GeSe₄Sn [P-42c, #112] / DFT-r2SCAN / r2SCAN band gap before spin-orbit correction 0.84 eV
Ba2P6O17 [P21/c] / DFT-r2SCAN / r2SCAN band gap before spin-orbit correction 6.02 eV
KCaPO4 [Pnma] / DFT-r2SCAN / r2SCAN band gap before spin-orbit correction 6.14 eV
AsKZn [P6₃/mmc, #194] / DFT-r2SCAN / r2SCAN band gap before spin-orbit correction 0.91 eV